DFT results

| Formula | Space group | System | Method | Remark | Result |
|---|---|---|---|---|---|
| polar orthorhombic HfO$_{2}$ | Pca2$_{1}$ | Sc$_\text{Hf}$ defect, charge +1, spin 1, about C1 symmetry, nucleus: O with 3 Hf at 2.02 to 2.22 Å, 2.57 Å from the atom with the most spin | r2SCAN on HSE06 geometries | a lower, rearranged state exists; the electron may be partly the host's own; in a test radical the isotropic part was over 25% off the all-electron value | isotropic ¹⁷O hyperfine constant A$_{iso}$ -9.40 MHz; A$_{dip}$(¹⁷O) (A∥ = A$_{iso}$ + 2A_dip) -8.98 MHz |
| monoclinic ZrO$_{2}$ | P2$_{1}$/c | In$_\text{Zr}$ defect, charge 0, spin 1/2, about C1 symmetry, nucleus: O with 3 Zr at 2.18 to 2.30 Å and 1 In at 2.20 Å, 2.63 Å from the atom with the most spin | DD-PBE0 on HSE06 geometries | a lower, rearranged state exists | isotropic ¹⁷O hyperfine constant A$_{iso}$ -1.18 MHz; A$_{dip}$(¹⁷O) (A∥ = A$_{iso}$ + 2A_dip) -4.13 MHz; C$_{Q}$(¹⁷O) -1.41 MHz; N↑ − N↓ in the atom's Voronoi cell 0.022 electrons |
| α-Al$_{2}$O$_{3}$ | - | (N$_\text{O}$–Si$_\text{Al}$) defect complex, charge -1, spin 1/2, about C1 symmetry, nucleus: O with 3 Al at 1.79 to 1.91 Å, 2.37 Å from the atom with the most spin | DFT-HSE06 | this charge is never the stable one | isotropic ¹⁷O hyperfine constant A$_{iso}$ -81.4 MHz; A$_{dip}$(¹⁷O) (A∥ = A$_{iso}$ + 2A_dip) -9.65 MHz; C$_{Q}$(¹⁷O) 2.72 MHz; nuclear quadrupole coupling asymmetry η 0.68; N↑ − N↓ in the atom's Voronoi cell 0.074 electrons; local s-channel spin population (PAW-sphere projection) 0.009 electrons |
| ordered Hf$_{0.5}$Zr$_{0.5}$O$_{2}$ | Pc | (Al$_\text{Zr}$–Ta$_\text{Hf}$) defect complex, polar orthorhombic phase, Hf and Zr in alternate (001) planes, charge -1, spin 1/2, about C1 symmetry, nucleus: O with 2 Zr at 2.10 to 2.22 Å, 1 Ta at 2.16 Å and 1 Hf at 2.25 Å, 2.16 Å from the atom with the most spin | r2SCAN on HSE06 geometries | in a test radical the isotropic part was over 25% off the all-electron value | isotropic ¹⁷O hyperfine constant A$_{iso}$ -3.71 MHz; A$_{dip}$(¹⁷O) (A∥ = A$_{iso}$ + 2A_dip) -4.37 MHz |